Computed values

Q: What does MACE-MPA-0 (machine-learned potential) give for a neutral N vacancy (next to 3 Si) in Zr3Si3N8 (R3) (28-atom cell, from the pure elements)?
A: The defect formation energy is 3.28 eV.